DFT results

a-In-Zn-O (cation ratio In:Zn = 1:5), Zn atom (bonded to 4 O; 2.49 Å from the defect) at an O vacancy (charge +2; the missing O was bonded to 2 In and 2 Zn; nearest metals In at 2.2 Å, Zn at 2.2 Å, In at 2.4 Å, Zn at 2.5 Å and Zn at 3.2 Å) by HSE06 on r²SCAN geometries (remark: such values missed their lab check; a learned potential made the glass; the structure isn't a minimum in HSE06) → C_Q (e²qQ/h) of ⁶⁷Zn 24.2 MHz
single Sc-for-Ti substitution 3.1 Å under the mixed Si–Ti termination of TiSi(210), axis convention b < c < a by r²SCAN+rVV10 on rescaled rev-vdW-DF2 geometries (remark: the same calculation in rev-vdW-DF2 missed its lab check on pure metals) → E_sub (Sc replacing Ti, solid Sc and Ti as references) 0.19 eV, seg. energy (ref. like site at depth 5.1 Å, negative favors this site) -0.07 eV
the reaction Pt(CO)* → Pt* + CO* on Si-terminated PtSi(011) (axes b < a < c) precovered with 15.8 Si per nm², 1.58 nm² cell by r²SCAN+rVV10//rev-vdW-DF2 (remark: the same calculation in rev-vdW-DF2 missed its lab check on clean surfaces' barriers; the surface itself rearranges; the search may have missed a lower arrangement of the layer) → activation barrier relative to the adsorbed reactant 1.50 eV, reverse activation barrier from the separately adsorbed products 1.00 eV
wurtzite aluminium nitride, defect pair of a titanium atom occupying an aluminum lattice site and a beryllium atom occupying an aluminum lattice site, charge -1, spin 1/2, about Cs symmetry, nucleus: Ti with 5 N at 1.91 to 2.74 Å, part of the defect and with the most spin by r²SCAN on HSE06 geometries (remark: transition-metal guests' couplings missed their lab check; much of the isotropic part may be the PAW potential's error; the orbital term is left out, and may be large; in a test radical the isotropic part was over 25% off the all-electron value) → isotropic part of the ⁴⁷Ti hyperfine tensor 26.8 MHz
amorphous In-Ga-Zn oxide (In:Ga:Zn = 1:2:1), O atom (bonded to 1 In, 1 Ga and 1 Zn; 3.17 Å from the defect) at interstitial H (charge -1; as a hydroxyl; nearest metals Zn at 2.2 Å, Ga at 2.2 Å, In at 2.7 Å, Zn at 2.8 Å and Ga at 3.1 Å) by r2SCAN meta-GGA (remark: such values missed their lab check; a learned potential made the glass; metals trap two of the electrons, and in HSE06 such forms are almost never as stable as charge +1) → nuclear quadrupole coupling constant C_Q of ¹⁷O 5.35 MHz, asymmetry parameter of the nuclear quadrupole interaction 0.42
Sr,Ta-codoped polar orthorhombic HfO₂ (Pca2₁) with 3.12% Sr and 6.25% Ta on the cation sites, 0 GPa, Hf₂₉Ta₂SrO₆₄ quasirandom supercell, single configuration, single domain, 1-axis on the long axis, 3-axis on the polarization vector as defined from cubic fluorite by HSE06 hybrid DFT (remark: not checked against measurements) → second-order elastic constant C44 96 GPa, second-order elastic constant C55 87 GPa, second-order elastic constant C66 130 GPa
zinc-blende gallium(III) arsenide, oxygen atom occupying an arsenic lattice site, total magnetization (μB): 1 for q = 0, 0 for q = -1 by HISS (remark: one charge is never the lowest (negative U); one vibration describes it poorly; from an extrapolated curve; such barriers missed their lab check, and real ones can be far lower) → E_b (Marcus), electron capture, q = 0 0.02 eV, classical hole capture barrier at charge -1 from the configuration coordinate diagram 0.00 eV, non-radiative hole-capture barrier by Marcus theory, starting from charge state -1 0.03 eV
Si(100)-(2×1) with a monolayer of hydrogen (one H on every dimerized Si), reaction Si-H* + SiH(NMe2)3 → Si-NMe2* + SiH2(NMe2)2 (ligand's swap with surface hydrogen), simulation box cross-sectional area: 1.18 nm2 by r²SCAN+rVV10 (remark: its k-points omit Γ, so the gap may be too wide) → vacuum-referenced highest occupied level of the unreacted slab -5.26 eV, pre-reaction slab LUMO (vs. vacuum) -3.56 eV, position of the slab's highest filled level on the vacuum scale following the reaction and release of any volatile product -4.89 eV, E_LUMO − E_vac of the slab after reaction, with any gaseous byproduct removed -3.29 eV
the reaction SiHBr3* → SiHBr2* + Br* on Si-terminated Mo5Si3(110) by harmonic transition-state theory on r²SCAN+rVV10//rev-vdW-DF2 (remark: the same calculation in rev-vdW-DF2 missed its lab check on barriers) → log₁₀ of the forward rate constant k_f (s⁻¹) at 200 °C 7.8, log₁₀ of the forward rate constant k_f (s⁻¹) at 300 °C 8.7, log₁₀ of the forward rate constant k_f (s⁻¹) at 400 °C 9.2, log₁₀(k_−1/s⁻¹), reverse step, per site with θ = 1 for each reacting adsorbate, T = 300 °C -10.9, base-10 logarithm of the reactive sticking coefficient at 300 °C -3.5
the reaction SiH3CH3* → SiH2CH3* + H* on Si-terminated C54-TiSi2(111) precovered with 15.4 F per nm², 1.36 nm² cell by harmonic transition-state theory on rev-vdW-DF2 (remark: this method missed its lab check on clean surfaces' barriers; the surface itself rearranges; the layer rearranges into a lower form than its reference; the layer has a lower arrangement that the search missed; counts from the reactant's rearranged layer; the top may be too high, as its layer is in a higher form than the reactant's; may include a further rebuilding of the surface) → log₁₀ of the forward rate constant k_f (s⁻¹) at 200 °C -10.4, log₁₀ of the forward rate constant k_f (s⁻¹) at 300 °C -6.8, log₁₀ of the forward rate constant k_f (s⁻¹) at 400 °C -4.2
O monovacancy near the interface of SnO(001) capped with amorphous Al₂O₃, 1.7 Å into the amorphous Al2O3 from interface 1, total charge 0, reaction: the O vacancy + H2 → 2 H on its cations by HSE06+D3(BJ) + transition-state theory with a kT/h prefactor (remark: one path at one site in one model; not checked against measurements) → log10 of the forward rate constant (s⁻¹) from the ZPE-corrected barrier at 125 °C 2.3, log10 of the forward rate constant (s⁻¹) from the ZPE-corrected barrier at 400 °C 6.9, common logarithm of the zero-point-corrected back-reaction rate in s⁻¹ at 125 °C -6.5, common logarithm of the zero-point-corrected back-reaction rate in s⁻¹ at 400 °C 1.7
alpha-calcium difluoride, boron interstitial migration, path: the lowest for long-range travel, charge -1 by HSE06 hybrid DFT (remark: a rival form or path lies close; not checked against measurements) → migration volume ΔV_m = ∂E_m/∂P -0.2 Å³